DFT results

With r2SCAN+rVV10, we obtain for MgSn2Bi (P2_1/m, monoclinic) a ħω_p of 5.39 eV, an rms band velocity at the Fermi level of 9.48 ×10⁵ m/s, a ρ0λ product of 17.2 ×10⁻¹⁶ Ω m², a lowest plasma frequency ωp of 3.65 eV, a Drude plasma energy (maximum over directions) of 6.73 eV and a ρ × λ (best axis) of 11.6 ×10⁻¹⁶ Ω m².
Calculations on Ca2Pd5Au12 (R-3m, rhombohedral) with DFT-r2SCAN yield a ħω_p of 4.47 eV, an rms band velocity at the Fermi level of 6.59 ×10⁵ m/s, a ρ0λ product of 17.4 ×10⁻¹⁶ Ω m², a lowest plasma frequency ωp of 4.03 eV, a Drude plasma energy (maximum over directions) of 5.24 eV and a ρ × λ (best axis) of 13.2 ×10⁻¹⁶ Ω m².